Within SOGGA11-X, GeSi5 (Imm2, orthorhombic) is found to have a calculated band gap of 2.7 eV.

Within LDA (VWN), TaNbWSi6 (P2, monoclinic) is found to have a density of states within about 0.2 eV of the Fermi level of 0.295 states/eV per atom.